Calculated properties

At the RPBE level, ordered Cu-for-W substitution (1 per 16 W sites) in tungsten (Im-3m) (neutral W15Cu cell of symmetry Pm-3m, in tension along [100], other stresses relaxed) shows a σ_true (tension, ε = 1%) of 3.34 GPa, a σ_true (tension, ε = 2.5%) of 7.85 GPa, a σ_true (tension, ε = 5%) of 14.2 GPa, a σ_true (tension, ε = 7.5%) of 18.7 GPa, a σ_true (tension, ε = 10%) of 21.0 GPa and a σ_true (tension, ε = 12.5%) of 21.5 GPa.